According to r2SCAN, the (221) cubic OsGe32Si31 surface (P-43m) (remark: may be polar) has a surface formation energy of 1.47 J/m^2.

At the r2SCAN+rVV10 level, Al4(P2S6)3 (C2) shows a cell volume per atom of 20.4 Å^3/atom.